| Crystal | Case | Method | Remark | Result |
|---|---|---|---|---|
| Ti on Al's site in a stack of amorphous Al2O3 between Ru(0001) electrodes | 2.3 Å from the electrode's outer plane at interface 1, at a site bonded to 3 O + 2 Ru, 10.5×10¹³ per cm² | r²SCAN | one site in one model | Bader electrons gained by the electrode from the defect 0.09; closest-neighbor bond length of the Ti atom, to O 1.840 Å; Q_Bader(Ti) 1.88 e |
| interstitial N in a stack of amorphous Ta2O5 between TiN(001) electrodes with 5.2 more O per nm² | 0.8 Å from the electrode's outer plane at interface 1, 8.6×10¹³ per cm² | HSE06 | one site in one model | Bader electrons gained by the electrode from the defect -0.89; Q_Bader(N) -0.91 e |